Simulation summary

Within r²SCAN+SOC, the neutral point defect Vac_Pd in Pt2Pd4B [Fddd] (28-atom supercell, elemental reference states) (remark: doubtful: it includes the strain energy of another functional's geometry) is found to have a formation energy of 1.26 eV.

Within GFN1-xTB (tight binding), a 2D sheet of PtSSe is found to have a calculated widest gap near the Fermi level of 1.251 eV and a calculated gap between filled and empty levels of 1.251 eV.

The (100) surface of SrPdAgAs2 [P4/nmm] (4.4 Å film) was studied in DFT-HSE06, where its work function equals 3.83 eV.

Within DFT-r2SCAN, the point defect Co_V in alpha-zinc orthovanadate (site fraction 1/4) is found to have a net spin moment of the cell of 4 μB and a largest spin moment on one atom of 2.455 μB.

Zr2Co2Au [P4/mbm] was studied in DFT-PBEsol, where its volume equals 15.6 Å³/atom.

Within DFT-HSE06, MgYPt2 [P4/mmm] (remark: doubtful) is found to have a mean Fermi velocity of 10.06 10⁵ m/s.

Within DFT-HSE06, the (010) facet of BaIrO5 [P-1] (11.6 Å slab) (remark: doubtful) is found to have an electron affinity of 5.21 eV.

Within DFT-r2SCAN, the point defect Bi_Cu in Cu3Au-type PdCu3 (site fraction 1/24) is found to have a lattice constant a of 3.715 Å, a mean distance from the doped site to its 12 nearest neighbours of 2.741 Å and a change in volume per atom of 3.558 %.